* monoclinic KAgZnCl<sub>4</sub> (P2<sub>1</sub>/m): r²SCAN+rVV10 nearest neighbours (Zn–Cl) 2.23 Å, nearest neighbours (Ag–Cl) 2.60 Å, nearest neighbours (K–Cl) 3.05 Å
* RbTl3Mn2Cl9 (P-3m1): r²SCAN+U+rVV10 nearest neighbours (Mn–Cl) 2.36 Å, nearest neighbours (Rb–Cl) 3.19 Å, nearest neighbours (Tl–Cl) 3.24 Å